Calculated properties

C2ZnN2 [No. 122], at 8 GPa; HSE06+D3; theoretical band gap: 6.32 eV